| compound | space group | case | theory | remark | result |
|---|---|---|---|---|---|
| CO* → C* + O* over Ni–Si-terminated NiSi(111) bearing 8.6 CO per nm² | - | 1.16 nm² cell | r2SCAN+rVV10//rev-vdW-DF2 | the same calculation in rev-vdW-DF2 missed its lab check on clean surfaces' barriers; the layer rearranges into a higher form than its reference, and a lower one may exist; the barrier may be far too high, as the path may not begin at the reactant's lowest pose; the surface itself rearranges | forward activation barrier from the adsorbed reactant 1.38 eV |
| one zirconium atom on an unsupported hexagonal BN monolayer with a 21.8° tilt boundary of five- and seven-membered rings, with N-N bonds | - | where it lands from above, in a periodic sheet of 96 atoms | r2SCAN+rVV10 | the cell has a second, opposite boundary | HOMO level, with the atom-side vacuum level as zero -3.14 eV; lowest unoccupied molecular orbital (LUMO) energy with respect to the vacuum on the atom's side of the sheet -2.36 eV |
| LiO$_3$Ta | R3c | (01-12) cleavage, LiNbO3-type structure, cut between atomic planes 1.03 Å apart, with Li outermost on one side and O on the other | DFT-r2SCAN | may depend on the slab's thickness | maximum atomic moment m$_{max}$ in the large-separation limit of rigid cleavage 0.10 μB |
| HfZrO4 | Pc | Mg on Hf's site next to Sr on Hf's site, polar orthorhombic phase, Hf and Zr in alternate (001) planes, charge -1, spin 1/2, about C1 symmetry, nucleus: O with 2 Zr at 2.11 to 2.22 Å, 1 Hf at 2.18 Å, 1 Mg at 2.24 Å and 1 O at 2.40 Å, 3.14 Å from the atom with the most spin | PBEsol on HSE06 geometries | this charge is never the stable one | ¹⁷O hyperfine coupling (A$_{xx}$ + A$_{yy}$ + A$_{zz}$)/3 -15.7 MHz; ¹⁷O dipolar hyperfine coupling T (A∥ = a$_{iso}$ + 2T) -16.5 MHz; Voronoi atomic spin population ρ 0.104 electrons |